We ran r2SCAN meta-GGA on tetragonal CuAgB<sub>2</sub>F<sub>10</sub> (space group P4) and found that its enthalpy of formation is -2.4 eV atom⁻¹.
When CaMg6Y2 (space group P6/mmm) is calculated with rVV10 (remark: doubtful: it includes the strain energy of another functional's geometry), the enthalpy of formation is -0.1 eV atom⁻¹.
We ran PET-OMat-S (machine-learned potential) on tetragonal WPt<sub>4</sub>Cu<sub>3</sub> (space group I4/mmm) and found that its enthalpy of formation is -0.2 eV atom⁻¹.
We ran DFT-LDA on rhombohedral Sr<sub>4</sub>SnO<sub>6</sub> (space group R-3c) and found that its enthalpy of formation is -2.9 eV atom⁻¹.
When monoclinic Hf<sub>2</sub>Pt<sub>2</sub>Se<sub>3</sub>Te<sub>5</sub> (space group Cm) is calculated with r2SCAN+rVV10, the enthalpy of formation is -0.8 eV atom⁻¹.
We ran PET-MAD-S 1.6 (machine-learned potential) on orthorhombic Pt<sub>4</sub>Sn (space group Imma) and found that its enthalpy of formation is -0.2 eV atom⁻¹.
When Hg2Sn4TeSSe4 (space group Cmmm) is calculated with GGA-PBEsol, the enthalpy of formation is -0.3 eV atom⁻¹.
We ran HSE06+D3(BJ) on monoclinic Nb<sub>2</sub>MoS<sub>5</sub>Se (space group Cm) and found that its enthalpy of formation is -1.1 eV atom⁻¹.
When tetragonal GaAl<sub>2</sub>P<sub>2</sub>As (space group I-4m2) is calculated with DFT-LDA, the enthalpy of formation is -0.5 eV atom⁻¹.
When a 2D form of monoclinic ordered ZrSe<sub>0.5</sub>Te<sub>1.5</sub> (space group Pm) (1 layer) is calculated with r2SCAN+D3(BJ), the enthalpy of formation is -1.1 eV atom⁻¹.
We ran r2SCAN meta-GGA on orthorhombic GaAl<sub>5</sub>P<sub>3</sub>Sb<sub>3</sub> (space group Pmm2) and found that its enthalpy of formation is -0.4 eV atom⁻¹.
When orthorhombic MnAl (space group Pmma) is calculated with HSE06 hybrid DFT (remark: doubtful: it includes the strain energy of another functional's geometry), the enthalpy of formation is 0.0 eV atom⁻¹. In the lab, MnAl (phase not stated) shows a formation enthalpy of -43.4 kJ/mol, or -0.225 eV/atom.
We ran LAK on tetragonal Ba<sub>6</sub>SiGeO<sub>2</sub> (space group I-42m) (remark: doubtful: it includes the strain energy of another functional's geometry) and found that its enthalpy of formation is -1.4 eV atom⁻¹.
When monoclinic LaGaTeSe (space group Pm) is calculated with MS2 (remark: doubtful: it includes the strain energy of another functional's geometry), the enthalpy of formation is -1.3 eV atom⁻¹.
When orthorhombic CoPSe (space group Pca2<sub>1</sub>) is calculated with DFT-LDA (remark: doubtful: it includes the strain energy of another functional's geometry), the enthalpy of formation is -0.6 eV atom⁻¹.
We ran r2SCAN meta-GGA on monoclinic HfZr<sub>3</sub>Ni<sub>4</sub>Ga<sub>2</sub>Sb<sub>2</sub> (space group C2) and found that its enthalpy of formation is -0.8 eV atom⁻¹.
When orthorhombic Cr<sub>2</sub>MoCo<sub>5</sub> (space group Cmmm) is calculated with SCAN+rVV10 (remark: doubtful: it includes the strain energy of another functional's geometry), the enthalpy of formation is 0.3 eV atom⁻¹.
We ran DFT-LDA on orthorhombic CoNiIn<sub>6</sub> (space group Pmn2<sub>1</sub>) (remark: doubtful: it includes the strain energy of another functional's geometry) and found that its enthalpy of formation is 0.0 eV atom⁻¹.
We ran DFT-LDA on rhombohedral YZrTiNi<sub>9</sub> (space group R3m) (remark: doubtful: it includes the strain energy of another functional's geometry) and found that its enthalpy of formation is -0.4 eV atom⁻¹.
When monoclinic Ag<sub>5</sub>Te<sub>2</sub>Se (space group C2/c) is calculated with r2SCAN meta-GGA, the enthalpy of formation is 0.0 eV atom⁻¹.
We ran GGA-PBEsol on orthorhombic Cu<sub>2</sub>Ga<sub>6</sub>AsP<sub>3</sub>Te<sub>4</sub> (space group Fmm2) and found that its enthalpy of formation is -0.3 eV atom⁻¹.
We ran DFT-LDA on tetragonal Cu<sub>8</sub>As (space group I4/mmm) (remark: doubtful: it includes the strain energy of another functional's geometry) and found that its enthalpy of formation is 0.0 eV atom⁻¹.
When tetragonal HfAgZn (space group P4/nmm) is calculated with DFT-LDA (remark: doubtful: it includes the strain energy of another functional's geometry), the enthalpy of formation is -0.1 eV atom⁻¹.
We ran SOGGA11 on Sc6As2PSb3 (space group C2/m) and found that its enthalpy of formation is -1.4 eV atom⁻¹.
When trigonal RbLiHgF<sub>6</sub> (space group P312) is calculated with r2SCAN meta-GGA (remark: doubtful: it includes the strain energy of another functional's geometry), the enthalpy of formation is -1.9 eV atom⁻¹.
We ran PET-OMat-S (machine-learned potential) on tetragonal K<sub>2</sub>TlVSe<sub>4</sub> (space group I-42m) and found that its enthalpy of formation is -0.9 eV atom⁻¹.
We ran HSE06 hybrid DFT on Fr2NaAlCl6 (space group Fm-3m) and found that its enthalpy of formation is -1.9 eV atom⁻¹.
When orthorhombic CaMg<sub>2</sub>Cu<sub>2</sub> (space group Cmc2<sub>1</sub>) is calculated with r2SCAN meta-GGA, the enthalpy of formation is -0.1 eV atom⁻¹.
When monoclinic Cu<sub>2</sub>CoIrS<sub>4</sub> (space group Pm) is calculated with SevenNet-0 (machine-learned potential), the enthalpy of formation is -0.3 eV atom⁻¹.
When monoclinic Cs<sub>2</sub>BaSn<sub>2</sub>S<sub>4</sub> (space group C2/m) is calculated with r2SCAN meta-GGA, the enthalpy of formation is -1.3 eV atom⁻¹.
When CdHgZn2S4 (space group I-4) is calculated with GGA-PBEsol, the enthalpy of formation is -0.6 eV atom⁻¹.
When tetragonal Co<sub>4</sub>ZnAl<sub>5</sub> (space group P4/mmm) is calculated with BEEF-vdW (remark: doubtful: it includes the strain energy of another functional's geometry), the enthalpy of formation is -0.4 eV atom⁻¹.